First-principles data

BaGdCuTe3 (Cmcm, No. 63) by PBE → computed bandgap 0.68 eV
BaAg2Si2 (I4/mmm, No. 139), without spin polarization by r2SCAN → K_0 70 GPa
CdFe2O4 spinel ferrite by r²SCAN+rVV10 → shear elastic modulus 46 GPa, E-modulus 127 GPa
Mn5(SO4)6 (P-1, No. 2) by r2SCAN → atomic volume 12.8 Å^3/atom
CaSnN2 (R-3m, No. 166) by r²SCAN+rVV10 → ρ 5.98 g cm⁻³, formation energy with respect to competing phases -129 meV/atom, E_coh 4.52 eV atom⁻¹
double perovskite LiNd2OsO6 by r2SCAN → formation energy per atom -2.67 eV atom⁻¹
Li4Fe2Zr2O9 (P-1, No. 2) by r²SCAN+U → largest atomic magnetic moment 3.96 μ_B, saturation magnetisation μ_0M_s 0.00 T, energy by which FM order is favored over the best competing order -4 meV per magnetic atom
LiMnTiBr6 (P312) by r²SCAN+U+rVV10 (remark: the magnetic order is undecided) → largest atomic magnetic moment 4.55 μ_B, saturation magnetisation μ_0M_s 0.00 T, energy by which FM order is favored over the best competing order 0.0 meV per magnetic atom